Task: estimate the r2SCAN-D4//ωB97X-D3(BJ) result for the gas-phase dissociative ionization e⁻ + WCl5(SMe2) → WCl4(SMe2)⁺ + Cl + 2 e⁻ (remark: not checked against measurements).
Answer: thermochemical threshold energy at 0 K 10.10 eV

Task: estimate the rev-vdW-DF2//r2SCAN+rVV10 result for the reaction 1/2 S2(g) → S(surface) on S-covered RuAl(110) at a coverage of 12.0 S atoms/nm², starting from the clean surface (1.00 nm² cell) (remark: r2SCAN+rVV10 missed its lab check; a rebuilt layer, which a real surface needn't reach; r2SCAN+rVV10's magnetism here may be an artefact).
Answer: mean reaction energy (from zero up to this coverage) -2.21 eV and mean reaction energy (from 8.0 per nm² up to this coverage) -1.25 eV

Task: estimate the r2SCAN+rVV10 result for the band of the bend of GeH bonded to three Si (2 modes per cell) at the reacting site before the step Cl* + H* → HCl(g) (at two bonded surface atoms (Si-Cl and Ge-H)) on otherwise H-covered Si(110) (1.3 nm² cell).
Answer: harmonic wavenumber of the band's lowest mode 571 cm-1 and harmonic wavenumber of the band's highest mode 589 cm-1

Task: estimate the r2SCAN+rVV10//rev-vdW-DF2 result for the splitting of surface-bound Si2H6 into 2 surface-bound SiH3 fragments on molybdenum(110) with a pre-existing oxygen coverage of 8.0 atoms per nm² (1.12 nm² cell) (remark: the same calculation in rev-vdW-DF2 missed its lab check on clean surfaces' barriers; the layer rearranges into a higher form than its reference, and a lower one may exist).
Answer: energy of the transition state relative to the gas-phase reactant -2.01 eV